DFT results

compound, case, method, remark, result
dissociation of adsorbed CH₂CH₂OH into adsorbed CH₂CHOH and H on Pt(111), -, rev-vdW-DF2, not checked against measurements, reaction energy (each species adsorbed separately) -0.35 eV
clean (110) surface of NiAl, "reaction [C6H6N]* + HfCl4 → Cl* + [C6H6N]HfCl3 at a full inhibitor layer of aniline (bound by aniline → C6H6N* + ½ H2; 4.3 per nm²), less one molecule per cell,, 0.92 nm² cell", r2SCAN+rVV10, not checked against measurements, reaction energy (from the separated reactants to the adsorbed products) -0.78 eV; reaction energy (from the separated reactants to the separated products) 0.30 eV
amorphous Si3N4 with 4.3 NH2 and 4.3 NH per nm², "reaction C6H4N3* + H* → benzotriazole at a full inhibitor layer of benzotriazole (bound by benzotriazole + NH2* → C6H4N3* + NH3; 3.4 per nm²), 1.16 nm² cell", rev-vdW-DF2//r2SCAN+rVV10, r2SCAN+rVV10 missed its lab check on layers' densities and losses; its edge-sharing tetrahedra may be unusually reactive; one patch of a glass that a learned potential made; the slab has a lower form, reaction energy (to the adsorbed products) 3.06 eV; reaction energy (to the separated products) 3.48 eV; desorption energy of the gaseous product 0.42 eV
"F atom transfer from adsorbed SiF₂I₂ to the Si-terminated (112) surface of tetragonal WSi₂, leaving SiFI₂*", -, RPBE//rev-vdW-DF2, not checked against measurements; the surface itself rearranges, reaction energy (each species adsorbed separately) -1.21 eV